According to r2SCAN, a PtNiSi$_2$(100) slab in Pmn2$_1$, No. 31 (5.2 Å film) has an average nearest-neighbour interatomic distance of 2.285 angstrom, a film thickness (nucleus to nucleus) of 3.368 angstrom and a shortest nearest-neighbor distance of 2.225 angstrom.

At the optB88-vdW level, a neutral Hf monovacancy in HfSSe in P3m1, No. 156 (27-atom cell, from the pure elements) (remark: doubtful: it includes the strain energy of another functional's geometry) shows a defect formation energy of 7.41 eV.